Calculated properties

## hexagonal gallium nitride, pair made of Ga-site Ca and Ga-site Li, charge -2, spin 1/2, about Cs symmetry, nucleus: Ga with 4 N at 1.90 to 1.96 Å, 1.9 Å from the atom with the most spin, mean of 2 alike
DFT-HSE06 results
e²qQ/h for ⁶⁹Ga: -10.2 MHz
EFG asymmetry parameter η: 0.52
Voronoi spin population of the atom: -0.005 electrons
PAW-sphere s spin population of the atom: -0.006 electrons
p-projected spin magnetization within the atom's PAW sphere: -0.013 electrons
atomic d spin population ρ$_{d}$ (PAW sphere): 0.010 electrons